First-principles data

| Compound | Symmetry | Case | Method | Remark | Result |
|---|---|---|---|---|---|
| bixbyite In2O3 | Ia-3 | C on O's site next to interstitial H, in its lowest form at each charge | HSE06 | a charge isn't stable at this strain; not checked against measurements | strain-induced change in formation energy of the defect in charge state -1 with the Fermi level at the valence band maximum, most favourable orientation, (001) biaxial strain of +2% -252 meV |
| silicon (Si) | - | vacancy, in its lowest form at each charge | HSE06 | a charge isn't stable at this strain | strain-induced change in formation energy of the defect in charge state +2 with the Fermi level at the valence band maximum, most favourable orientation, (001) biaxial strain of +2% 307 meV; E_form(ε = -1%) − E_form(ε = 0), uniaxial σ ∥ [110], q = +2, EF = EV, lowest-energy orientation 118 meV |